When the point defect O_N (site 2 of 2) in B3N2P (R32) (1 in 12) is calculated with PBE+D3(BJ), the substitution energy is -0.16 eV.